Computed values

phenacite-type germanium nitride, Ag_Ge defect, 5.56% Ag doping | DFT-r2SCAN | total spin magnetic moment of the cell 3 μB | maximum site-projected spin moment 0.610 μB
ordered SnTe0.25S1.75, freestanding sheet | DFT-r2SCAN (remark: doubtful) | CBM depth below vacuum 5.42 eV
Mg3AuZn8 in R3m | PET-OMAD-S (machine-learned potential) | E_form -0.17 eV atom⁻¹
rhombohedral La2RuAlO6 in R-3, (11-20) slab, 11.1 Å slab | DFT-r2SCAN | magnetization M 0.10 Bohr magnetons per atom
trigonal Nb2Se3 in P3m1, freestanding sheet, number of layers: 2 | rMS-RPBEl | density of states N(E) averaged over approximately EF ± 0.2 eV 0.463 states/eV per atom
monoclinic Na2MgZrSe4 in P2/m, V_Se^{×} defect (next to 1 Mg, 3 Na and 2 Zr), 32 atoms per supercell, pure elements as reference | DFT-PBEsol | ΔEf 2.97 eV
monoclinic TiZr2TaSe8 in C2/m | r2SCAN+D3(BJ) | E_form -1.32 eV atom⁻¹
orthorhombic SmSeO3Cl in Pnma, Y_Sm defect, 1 out of 4 | DFT-PBEsol | total spin magnetic moment of the cell 15 μB | maximum site-projected spin moment 4.922 μB
monoclinic aluminum arsenate in P21, Sb_As defect, 1 out of 8 | DFT-r2SCAN (remark: doubtful: the cell isn't fully relaxed) | theoretical largest energy gap near the Fermi level 4.546 eV | theoretical E_LUMO − E_HOMO 4.546 eV
rhombohedral Ag6AsPO6 in R3 | r2SCAN+D4 | cell volume per atom 13.6 Å³ per atom
monoclinic Nb2WS5Se in Cm, freestanding sheet, 1-layer | DFT-r2SCAN (remark: doubtful) | work function φ 6.12 eV
orthorhombic WSnS3Te in Imm2, (110) slab, 10.5 Å slab | WC | density of states N(E) averaged over approximately EF ± 0.2 eV 0.232 states/eV per atom
tetragonal Mg4VO5 in I4/m, (001) slab, 8.5 Å slab | DFT-r2SCAN (remark: not the ground state) | surface energy γ 1.13 J m⁻²
orthorhombic ordered Hf2Se0.5S0.5 in Amm2 | PET-OMat-S (machine-learned potential) | cell volume per atom 20.3 Å³ per atom
tetragonal Zn3SnSe4 in I-42m | DFT-HSE06 | theoretical band gap 1.22 eV
orthorhombic Pd3Ag5 in Cmmm, Pd_Ag^{×} defect (site 3 of 3), 32-atom host supercell | DFT-PBEsol | density of states N(E) averaged over approximately EF ± 0.4 eV 0.496 states/eV per atom
monoclinic ordered HgSe0.125S0.375Te0.5 in C2 | optPBE-vdW | mixing enthalpy with respect to I-42d Hg2SeTe and I-42d Hg2STe 0.883 meV atom⁻¹
orthorhombic ordered Cd0.6Zn0.4Se0.4Te0.6 in Imm2, (100) slab, 8.7 Å slab | PBEsol+D3(BJ) (remark: doubtful: it includes the strain energy of another functional's geometry) | surface energy γ 0.48 J m⁻²
monoclinic ordered MnClBr0.5I0.5 in Cm, V_Cl^{×} defect (site 1 of 2), 24 atoms per supercell, pure elements as reference | r2SCAN+rVV10 (remark: doubtful: the cell, or its vacuum, may be too small for this result) | ΔEf 4.49 eV
tetragonal CrAl4 in I4/m | DFT-HSE06 | density of states N(E) averaged over approximately EF ± 0.2 eV 0.222 states/eV per atom | spin polarisation near the Fermi level -6.08 % | maximum site-projected spin moment 0.883 μB
HfZrS2Se2 in Pm, sheet, 1 layer | optB88-vdW (remark: doubtful) | E_vac − E_VBM 6.18 eV
tetragonal ordered Ta2.5Nb0.5In in I4/mmm | DFT-r2SCAN | density of states N(E) averaged over approximately EF ± 0.4 eV 0.535 states/eV per atom | Voigt–Reuss–Hill shear modulus 78.96 GPa | E_VRH 204.3 GPa | mixing enthalpy with respect to P4/mmm Ta3In and P4/mmm Nb3In 5.351 meV atom⁻¹ | isotropic Poisson ratio (VRH) 0.294 | aggregate compressional wave velocity VP 4.459 km/s
tetragonal Ta5W3 in P4/mmm, W_Ta^{×} defect (site 2 of 3), Ta-rich environment, 32 atoms per supercell | r2SCAN+rVV10 | ΔEf 0.09 eV
monoclinic AuAg4Sn in Pm | MS-PBEl | density of states N(E) averaged over approximately EF ± 0.4 eV 0.255 states/eV per atom
orthorhombic Sc5HfZn6 in Cmmm, (010) slab, 14.0 Å slab | DFT-PBEsol | density of states N(E) averaged over approximately EF ± 0.2 eV 1.099 states/eV per atom
triclinic HgPF6Br in P1, freestanding sheet, number of layers: 2 | GLLB-SC | electron effective mass m* 0.55 mₑ
monoclinic CoPt4Ni3Si8 in Pm, Co_Pt^{×} defect (site 4 of 4), 32 atoms per supercell, pure elements as reference | DFT (LDA) (remark: doubtful: it includes the strain energy of another functional's geometry) | ΔEf 0.29 eV
tetragonal NbRh2Pt in P4/mmm, Rh_Nb^{×} defect, 32-atom host supercell | DFT-r2SCAN | average outward displacement of the defect's nearest neighbors 0.009 Å | maximum displacement of a host atom from its unrelaxed position 0.020 Å
tetragonal NbRu2Ni in P4/mmm | rev-vdW-DF2 | density of states N(E) averaged over approximately EF ± 0.4 eV 0.840 states/eV per atom
tetragonal FeRh5Pt4 in P4/mmm, Ni_Pt defect (site 2 of 2), 12.5% Ni doping | DFT-PBEsol (remark: not the ground state) | density of states N(E) averaged over approximately EF ± 0.4 eV 1.468 states/eV per atom | spin polarisation near the Fermi level 1.17 % | total spin magnetic moment of the cell 5.761 μB | maximum site-projected spin moment 2.384 μB
Ca2MgWN4 in Pmn21 | optB86b-vdW (remark: doubtful: it includes the strain energy of another functional's geometry) | E_form -1.16 eV atom⁻¹
orthorhombic Ru3CuAl8 in Immm, (010) slab, 8.3 Å slab | DFT-r2SCAN | density of states N(E) averaged over approximately EF ± 0.2 eV 0.276 states/eV per atom